{"compound": "Ca2Ag3InAl4", "space_group": "P-4m2", "method": "r²SCAN", "average volume per atom [A^3/atom]": 21}
{"compound": "Pd6PtBi2", "space_group": "C2/m", "method": "r²SCAN", "average volume per atom [A^3/atom]": 17}
{"compound": "BaSrPuN3", "space_group": "C2/c", "method": "r²SCAN", "average volume per atom [A^3/atom]": 20}
{"compound": "La5YBi6", "space_group": "C2/m", "method": "r²SCAN+rVV10", "average volume per atom [A^3/atom]": 35}
{"compound": "Y2PdZn3Al4", "space_group": "P-4m2, no. 115", "method": "r²SCAN", "average volume per atom [A^3/atom]": 18}
{"compound": "Mg2InTi3S8", "space_group": "R-3m, no. 166", "method": "r²SCAN", "average volume per atom [A^3/atom]": 21}
{"compound": "Sr2RuCu3Ge4", "space_group": "P-4m2, no. 115", "method": "r²SCAN", "average volume per atom [A^3/atom]": 19}
{"compound": "Zr5In3S", "space_group": "P63/mcm", "method": "r²SCAN", "average volume per atom [A^3/atom]": 21}
{"compound": "Cs2HoTmO4", "space_group": "P-3m1, no. 164", "method": "r²SCAN", "average volume per atom [A^3/atom]": 18}
{"compound": "PbPdBr5", "space_group": "C2/c, no. 15", "method": "r²SCAN+rVV10", "average volume per atom [A^3/atom]": 30}
{"compound": "Ni3Te4", "space_group": "C2/m, no. 12", "method": "r²SCAN", "average volume per atom [A^3/atom]": 20}
{"compound": "Sn2Bi2Po5", "space_group": "P-3m1, no. 164", "method": "r²SCAN+rVV10", "average volume per atom [A^3/atom]": 36}